DFT results

Crystal & Space group & Case & experimental value & Theory & Remark & Result \\
\hline
TiB & Pnma & at 300 K & TiB (Pnma): thermal conductivity = 19.5 W/(m K) (ceramic, nanostructured, hot-pressed) & r2SCAN & metallic, and in good metals electrons carry most of the heat; the lattice part leaves out scattering by electrons, so may be too high & electronic thermal conductivity κ$_{e}$ at 300 K estimated using the Wiedemann-Franz law 46 W/m·K; a-axis lattice thermal conductivity 77 W/m·K; κ$_{L}$,b 87 W/m·K; phonon thermal conductivity parallel to c 66 W/m·K \\
A15 Nb$_{3}$Ir & - & at 300 K & - & r2SCAN & metallic, and in good metals electrons carry most of the heat; the lattice part leaves out scattering by electrons, so may be too high & electronic thermal conductivity κ$_{e}$ at 300 K estimated using the Wiedemann-Franz law 24 W/m·K; lattice thermal conductivity κ$_{L}$ 34 W/m·K; lattice contribution to thermal conductivity in the isotopically pure limit 34 W/m·K; phonon thermal conductivity κ$_{ph}$ in grains of size 100 nm 19 W/m·K; lattice thermal diffusivity 15 mm²/s; C$_{V}$ per unit volume 2.29 MJ/(m³ K); heat-capacity-weighted anharmonic phonon linewidth as a percentage of frequency 0.23 \\